1. monoclinic Rb$_2$TlCdBr$_6$ (space group P2$_1$/c, #14): r2SCAN+rVV10 thallium 6s density of states at the Fermi energy per eV per thallium atom 0.93, thallium 6p density of states at the Fermi energy per eV per thallium atom 0.013, cadmium 4d density of states at the Fermi energy per eV per cadmium atom 0.020, bromine 4p density of states at the Fermi energy per eV per bromine atom 0.25
2. rhombohedral Na$_2$ErPuO$_6$ (space group R-3, #148): r2SCAN electron mass m* in the basal (ab) plane 8.2 mₑ, effective electron mass in the c direction 6.5 mₑ
3. C2H9NO6P2 (space group P-1): r2SCAN+rVV10 enthalpy of formation -1.07 eV atom⁻¹
4. trigonal Ra$_3$MnNb$_2$O$_9$ (space group P-3m1, #164): HSE06 computed smallest valence-to-conduction band separation at the same k-point 3.47 eV, computed band gap including spin-orbit coupling 3.35 eV
5. hexagonal VMnSi (space group P-62m, #189): r2SCAN Curie-Weiss temperature θ$_{CW}$ -1060 K
6. orthorhombic Ba$_2$AlSnSe$_5$ (space group Cmc2$_1$, #36): r2SCAN+rVV10 plasma frequency ω$_p$ 1.64 eV, square root of the mean-square Fermi velocity 2.53 ×10⁵ m/s, resistivity–mean free path product (ρλ) 50.2 ×10⁻¹⁶ Ω m², lowest plasma frequency ω$_p$ 1.34 eV, ħω_p (max) 1.98 eV, ρλ product along the best axis 35.4 ×10⁻¹⁶ Ω m²
7. K4CuSi2O7 (space group P-1): r2SCAN+U average partial charge on potassium by Bader partitioning 0.86 e, average partial charge on copper by Bader partitioning 1.07 e, average partial charge on silicon by Bader partitioning 3.29 e, average partial charge on oxygen by Bader partitioning -1.58 e
8. orthorhombic NbNi$_3$Pd$_2$ (space group Cmmm, #65): r2SCAN absorption cross section per unit volume of a small sphere in water from 400 to 700 nm 9.0 μm²/μm³, absorption cross section per unit volume of a small sphere in water from 700 to 1350 nm 2.7 μm²/μm³